Computed values

[hybrid DFT (HSE06)] RhIr3Fe (Cm) (remark: not the ground state): calculated band gap = 0.0 eV
[hybrid DFT (HSE06)] TiNbB4 (P6/mmm): calculated band gap = 0.0 eV
[M06-SX] GaNiPdTi (F-43m), on the lattice of TiPdNiAl: calculated band gap = 0.0 eV
[BLYP] CdLiNaI4 (P2/m): calculated band gap = 2.3 eV
[rSCAN] CoMn2Ge (F-43m), -3% biaxial strain in the (001) plane, other dimensions held: calculated band gap = 0.0 eV
[vdW-DF-C09] ZnMgO2 (P63mc): calculated band gap = 1.8 eV; vs measured: Mg0.5Zn0.5O (alloy): band gap = 4.5 eV (film, metastable solid solution)
[DFT (PBEsol)] GaCu2ScO4 (P-3m1), +2.25% biaxial strain in the (0001) plane: calculated band gap = 0.9 eV
[TASK] aluminum nitride (F-43m), +3.38% shear strain between [110] and [001]: calculated band gap = 4.4 eV; vs measured: unstrained AlN (zincblende, F-43m): band gap = 5.4 eV (0 K)
[hybrid DFT (HSE06)] CdBe2SSe2 (Cmc21), on the lattice of Be2ZnSSe2: calculated band gap = 3.9 eV
[optB88-vdW] Ag2HgGeSe4 (I-42m): calculated band gap = 0.0 eV
[LC-ωPBE] Al3PSb2 (P3m1), -1.6% uniaxial strain along [0001]: calculated band gap = 5.4 eV
[hybrid DFT (HSE06)] Ag2PdMg4 (R-3m): calculated band gap = 0.0 eV